First-principles data

crystal  space group  system  theory  remark  highest phonon wavenumber at q = 0 (without LO–TO splitting) [cm-1]
CoNiAl2  P4/mmm  -  DFT-HSE06  without LO-TO splitting  399
ZrSiTe  -  sheet, +1% uniaxial strain along a shortest lattice vector  DFT-PBEsol  without LO-TO splitting  337
C$_{8}$H$_{8}$Br$_{4}$  P2$_{1}$/c, no. 14  at 1 GPa  rVV10  without LO-TO splitting  3037
Mn$_{3}$Fe$_{9}$NiPt$_{2}$  Cm, no. 8  -  MACE-MPA-0 (machine-learned potential)  without LO-TO splitting  209
LaPtAl$_{2}$  Cmcm, no. 63  -  SevenNet-0 (machine-learned potential)  without LO-TO splitting  300
BaHfTa$_{2}$O$_{8}$  P$\bar{3}$m1, no. 164  -  vdW-DF-C09  without LO-TO splitting  982
Mo$_{3}$Nb$_{7}$  C2/m, no. 12  -  SevenNet-l3i5 (machine-learned potential)  without LO-TO splitting  240
GeH$_{3}$BrClF  Pnma, no. 62  -  r2SCAN+D3(BJ)  without LO-TO splitting  2239
COSe  R3m  +4.5% biaxial strain in the (10-10) plane, other dimensions held  rVV10  without LO-TO splitting  1916
MgZn$_{3}$SeTe$_{3}$  P3m1, no. 156  -  DFT-PBEsol  without LO-TO splitting  292
ScAgIn2  Fm-3m  -  DFT-r2SCAN  without LO-TO splitting  190
Li$_{2}$RhGa  F$\bar{4}$3m, no. 216  -  DFT-PBEsol  without LO-TO splitting  443
InGaZnO$_{4}$  R3m, no. 160  -  DFT-PBEsol  without LO-TO splitting  625
Ta$_{3}$TiW$_{2}$Pt$_{2}$  I4mm, no. 107  -  EAM (force field)  without LO-TO splitting  232
WPt$_{5}$  Amm2, no. 38  -  PET-OMat-S (machine-learned potential)  without LO-TO splitting  173
MgPt$_{2}$  Fd$\bar{3}$m, no. 227  -  EAM (force field)  without LO-TO splitting  294
BeAu2F4  I-42m  -  PET-MAD-S 1.6 (machine-learned potential)  without LO-TO splitting  789
Ni$_{7}$Pd$_{2}$  P$\bar{6}$2m, no. 189  -  EAM (force field)  without LO-TO splitting  276
XeF$_{4}$  I4/m, no. 87  -  HSE06+D3  without LO-TO splitting  572
TaNbS$_{4}$  P$\bar{6}$m2, no. 187  -  rev-vdW-DF2  without LO-TO splitting  397
Ga$_{5}$Al$_{3}$Te$_{3}$Se$_{5}$  P3m1, no. 156  -  MACE-MPA-0+D3(BJ) (machine-learned potential)  without LO-TO splitting  408
FeCoPtNi  P2/m, no. 10  -  EAM (force field)  without LO-TO splitting  290
Fe$_{4}$MnRuPt$_{4}$Ni$_{2}$  P4mm, no. 99  -  PET-OMat-S (machine-learned potential)  without LO-TO splitting  251
La$_{2}$RhIn$_{4}$Ge$_{2}$  I4/mmm, no. 139  -  DFT-PBEsol  without LO-TO splitting  209